Calculated properties

a-InGaZnO4 (low density, 4.75 g/cc), Ga atom (neighbours O at 1.79, 1.81, 1.84 and 1.84 Å; nearest metal In at 2.97 Å; 2.38 Å from the defect) at interstitial H (charge +1; as a hydroxyl; nearest metals Ga at 2.4 Å, Zn at 2.6 Å, Ga at 3.2 Å, In at 3.2 Å and Ga at 3.4 Å)
functional: DFT (r2SCAN)
remark: such values missed their lab check; a learned potential made the glass; includes a lasting rearrangement of the glass
⁷¹Ga quadrupole coupling constant (C_Q): 15.6 MHz
η (EFG): 0.77